Calculated properties

* TiSi2NbC4 [P3m1], -2.4% biaxial strain in the (0001) plane, other dimensions held: PBEsol DOS within ~0.2 eV of EF 0.309 states/eV per atom, average in-plane stress (tensile positive) -12.56 GPa
* Zn₂SeTe [R-3m]: LDA DOS within ~0.2 eV of EF 0.321 states/eV per atom, avg. Fermi velocity vF 6.429 10⁵ m/s